Simulation summary

Formula	Symmetry	Functional	Result	expt.
Ir<sub>5</sub>Ni<sub>2</sub>TiW<sub>2</sub>	Amm2	DFT-r2SCAN	theoretical electronic band gap 0.00 eV	-
GaNiSnSr<sub>6</sub>	Immm	DFT-PBE	net magnetization 0.00 Bohr magnetons per atom	-
CuLi<sub>2</sub>O<sub>3</sub>	C2/m	DFT-r2SCAN	largest site-resolved magnetic moment 0.50 μ_B; volume magnetization μ<sub>0M</sub> 0.00 T; absolute DOS spin polarization at E<sub>F</sub> 0.0 %; magnetic energy difference ΔE = E<sub>other</sub> − E<sub>FM</sub> (lowest-energy other order) -10 meV per magnetic atom	-
Ga<sub>2</sub>SrTe<sub>4</sub>	I422	DFT-r2SCAN	net magnetization 0.00 Bohr magnetons per atom	-
CrVTeBr3	Pmc21	r2SCAN+U+rVV10	enthalpy of formation -0.81 eV per atom	-
Hf4OsIrGe2	Amm2	DFT-r2SCAN	net magnetization 0.00 Bohr magnetons per atom	-
Ba2HfSnO6	P4/mmm	DFT-HSE06	theoretical electronic band gap 5.17 eV	-
C<sub>4</sub>N<sub>4</sub>O<sub>4</sub>Sr<sub>2</sub>	P1	DFT-HSE06	theoretical electronic band gap 3.51 eV	-
MnFe2ZrTe2	P-4m2	DFT-PBE	ρ 7.92 g/cm3; formation energy with respect to competing phases 247 meV atom⁻¹; crystal binding energy relative to isolated atoms 4.33 eV per atom; density of states at the Fermi energy 0.39 per eV per atom	-
AlNNd<sub>2</sub>O<sub>3</sub>	I4mm	DFT-r2SCAN	enthalpy of formation -3.04 eV per atom	-
Fe<sub>2</sub>K<sub>3</sub>S<sub>4</sub>	P-1	DFT-r2SCAN	largest site-resolved magnetic moment 3.41 μ_B; volume magnetization μ<sub>0M</sub> 0.00 T; magnetic energy difference ΔE = E<sub>other</sub> − E<sub>FM</sub> (lowest-energy other order) -180 meV per magnetic atom	-
B<sub>6</sub>MgV<sub>2</sub>	P6/mmm	DFT-PBE	cell volume per atom 8.4 Å³/atom	-
LaOsSi	P4/nmm	DFT-PBE	net magnetization 0.00 Bohr magnetons per atom	-
manganese monoxide	P6<sub>3</sub>mc	r2SCAN+U	largest site-resolved magnetic moment 4.00 μ_B; volume magnetization μ<sub>0M</sub> 0.00 T; magnetic energy difference ΔE = E<sub>other</sub> − E<sub>FM</sub> (lowest-energy other order) -130 meV per magnetic atom	MnO (rock-salt, Fm-3m): ordered moment 4.7 μB (for Mn)
vanadium(III) fluoride	C2/c	DFT-r2SCAN	net magnetization 0.00 Bohr magnetons per atom	-
Au<sub>4</sub>La<sub>3</sub>Si<sub>4</sub>	Immm	DFT-r2SCAN	ρ 9.38 g/cm3; crystal binding energy relative to isolated atoms 4.75 eV per atom; density of states at the Fermi energy 0.261 per eV per atom	-